Computed values

Ni3Sb (Pm-3m) by DFT-r2SCAN → density 9.82 g cm⁻³, decomposition energy (negative if stable) 40 meV atom⁻¹, E$_{coh}$ 4.21 eV atom⁻¹, total DOS at the Fermi energy 0.83 per eV per atom
tetragonal intermetallic NdMn$_{12}$ (I$\bar{4}$m2, no. 119) by DFT-r2SCAN → density 6.23 g cm⁻³, decomposition energy (negative if stable) 11 meV atom⁻¹, total DOS at the Fermi energy 0.44 per eV per atom
orthorhombic Ba$_2$VS$_4$ (barium vanadium sulfide) (Pnma, no. 62) by DFT-r2SCAN → density 3.98 g cm⁻³, decomposition energy (negative if stable) 17 meV atom⁻¹, E$_{coh}$ 4.83 eV atom⁻¹, total DOS at the Fermi energy 0.23 per eV per atom
Ba2HoCu2CoO7 (Pmmm) by r2SCAN+U → density 7.08 g cm⁻³, decomposition energy (negative if stable) 26 meV atom⁻¹
monoclinic dirubidium tungstate (C2/m, no. 12) by r2SCAN+rVV10 → density 5.03 g cm⁻³, decomposition energy (negative if stable) -102 meV atom⁻¹, E$_{coh}$ 5.45 eV atom⁻¹
Nb15CoB16 (Cmm2) by DFT-r2SCAN → density 7.48 g cm⁻³, decomposition energy (negative if stable) 55 meV atom⁻¹, E$_{coh}$ 7.03 eV atom⁻¹, total DOS at the Fermi energy 0.30 per eV per atom
orthorhombic LaSbS$_3$ (Pnma, no. 62) by DFT-r2SCAN → density 4.99 g cm⁻³, decomposition energy (negative if stable) 41 meV atom⁻¹, E$_{coh}$ 4.44 eV atom⁻¹
anti-Th3P4-type La$_4$Sb$_3$ by DFT-r2SCAN → density 6.65 g cm⁻³, decomposition energy (negative if stable) 8 meV atom⁻¹, E$_{coh}$ 4.67 eV atom⁻¹, total DOS at the Fermi energy 1.18 per eV per atom
hexagonal intermetallic PtAg$_5$ (P$\bar{6}$2m, no. 189) by DFT-r2SCAN → density 12.04 g cm⁻³, decomposition energy (negative if stable) 21 meV atom⁻¹, E$_{coh}$ 3.35 eV atom⁻¹, total DOS at the Fermi energy 0.27 per eV per atom
tetragonal intermetallic V$_4$Pd$_5$ (I4/mmm, no. 139) by DFT-r2SCAN → density 9.39 g cm⁻³, decomposition energy (negative if stable) 41 meV atom⁻¹, E$_{coh}$ 4.58 eV atom⁻¹, total DOS at the Fermi energy 0.64 per eV per atom
rhombohedral CaSnF$_6$ (calcium tin fluoride) (R$\bar{3}$, no. 148) by DFT-r2SCAN → density 3.31 g cm⁻³, decomposition energy (negative if stable) -90 meV atom⁻¹, E$_{coh}$ 4.65 eV atom⁻¹
cubic intermetallic Ir$_7$In (Fm$\bar{3}$m, no. 225) by DFT-r2SCAN → density 20.57 g cm⁻³, decomposition energy (negative if stable) 62 meV atom⁻¹, E$_{coh}$ 6.50 eV atom⁻¹, total DOS at the Fermi energy 0.65 per eV per atom
hexagonal Zr$_4$CdC$_3$ (zirconium cadmium carbide) (P6$_3$/mmc, no. 194) by DFT-r2SCAN → density 6.76 g cm⁻³, decomposition energy (negative if stable) 8 meV atom⁻¹, E$_{coh}$ 6.67 eV atom⁻¹, total DOS at the Fermi energy 0.25 per eV per atom
triclinic Mn$_{24}$BrF$_{47}$ (P1, no. 1) by r2SCAN+U → density 4.02 g cm⁻³, decomposition energy (negative if stable) 13 meV atom⁻¹
NdNiGe2 (Cmcm) by DFT-r2SCAN → density 7.80 g cm⁻³, decomposition energy (negative if stable) -34 meV atom⁻¹, total DOS at the Fermi energy 0.42 per eV per atom
La2ThO4Te (P4/mmm) by DFT-r2SCAN → density 7.53 g cm⁻³, decomposition energy (negative if stable) 14 meV atom⁻¹, E$_{coh}$ 7.05 eV atom⁻¹
monoclinic intermetallic V$_4$W$_5$Mo$_2$ (C2/m, no. 12) by DFT-r2SCAN → density 13.33 g cm⁻³, decomposition energy (negative if stable) 36 meV atom⁻¹, E$_{coh}$ 6.42 eV atom⁻¹, total DOS at the Fermi energy 0.59 per eV per atom
triclinic Ba$_3$La$_8$SbF$_{32}$ (P1, no. 1) by PBE0 → density 5.75 g cm⁻³, decomposition energy (negative if stable) 66 meV atom⁻¹
DyPd4P3 (P4/mmm) by DFT-r2SCAN → density 8.84 g cm⁻³, decomposition energy (negative if stable) 47 meV atom⁻¹, total DOS at the Fermi energy 0.43 per eV per atom
monoclinic Ti$_7$P$_4$ (titanium phosphide) (C2/m, no. 12) by DFT-r2SCAN → density 4.67 g cm⁻³, decomposition energy (negative if stable) -10 meV atom⁻¹, E$_{coh}$ 5.44 eV atom⁻¹, total DOS at the Fermi energy 0.64 per eV per atom
SrCu7P8N16 (I-4) by B3LYP → density 4.96 g cm⁻³, decomposition energy (negative if stable) 256 meV atom⁻¹
hexagonal Co$_2$SbSe (P$\bar{6}$m2, no. 187) by r2SCAN+rVV10 → density 7.96 g cm⁻³, E$_{coh}$ 3.93 eV atom⁻¹, total DOS at the Fermi energy 0.552 per eV per atom
cubic NaSrYWO$_6$ (F$\bar{4}$3m, no. 216) by DFT-r2SCAN → density 5.70 g cm⁻³, decomposition energy (negative if stable) 71 meV atom⁻¹, E$_{coh}$ 6.10 eV atom⁻¹
rhombohedral intermetallic Hf$_5$Sn$_2$ (R$\bar{3}$m, no. 166) by DFT-r2SCAN → density 12.34 g cm⁻³, decomposition energy (negative if stable) 126 meV atom⁻¹, E$_{coh}$ 5.68 eV atom⁻¹, total DOS at the Fermi energy 0.93 per eV per atom